According to r2SCAN+rVV10, amorphous Si59Al41 oxynitride with 29% N (remark: a learned potential made the glass) has a density of 2.861 g/cm³, a Young's modulus of 144 GPa, a mean coordination of the cations of 4.18, a mean bond length of 1.746 Å and a formation energy of -2.44 eV/atom.